1. Hf3ZrC4 (Pmmm), neutral C vacancy (site 1 of 3), 32-atom cell, from the pure elements: PBE ΔE_f 1.25 eV
2. orthorhombic ordered Sc0.6Ga0.2In0.2N (Fmm2): r2SCAN volumetric mass density 5.670 g/cm3, mean nearest-neighbor separation 2.175 Å, In–neighbour distance averaged over the 6 closest atoms 2.294 Å
3. B1 CsBr, O_i[0] center, calculated in a cell of 32 atoms: PBEsol largest atomic shift in the host crystal 0.451 Å
4. monoclinic ordered In0.2Ga0.8Sb (Cm), Ga_Sb[0] center (site 5 of 5), calculated in a cell of 30 atoms: PBE mean outward NN displacement Δr around the defect -0.189 Å, largest atomic shift in the host crystal 0.240 Å
5. hexagonal W2MoNbS8 (P-6m2), Fe_W center, sublattice concentration 1/6: PBE+D3(BJ) ΔE_sub 2.73 eV
6. trigonal InGaAlP3 (P3m1): PBE CBM effective mass 0.11 m_e
7. orthorhombic MgZr2TiBi2 (100) surface (Immm), 6.3 Å slab: PET-MAD-S 1.6 (machine-learned potential) surface formation energy 1.08 J/m²
8. C49 HfSi2 (Cmcm), (110) surface, 7.1 Å film: PW91 work function Φ 2.98 eV [measured: HfSi2 (Cmcm): work function = 4.51 eV (298 K)]
9. orthorhombic PdNiSi2 (100) surface (Pmn2_1), 6.8 Å slab: LDA (remark: doubtful: it includes the strain energy of another functional's geometry) surface formation energy 2.03 J/m²
10. tetragonal LaNiBN (100) surface (P4/nmm), 3.7 Å slab: LDA mean nearest-neighbor separation 1.812 Å, slab thickness d between the centres of the outermost atoms 1.840 Å, shortest interatomic distance 1.421 Å
11. rhombohedral ordered PbSe0.5Te0.5 (11-20) surface (R-3m), 4.4 Å slab: PBE ionization potential 4.64 eV
12. rhombohedral NaYS2 (11-20) surface (R-3m), 8.0 Å slab: BLYP (remark: doubtful: it includes the strain energy of another functional's geometry) surface formation energy 0.71 J/m²